DFT results

ordered PbZr₀.₅Ti₀.₅O₃ (space group R3m) | SevenNet-0 (machine-learned potential) | relative energy E_rel (reference: Pmm2 structure) 4.52 meV/atom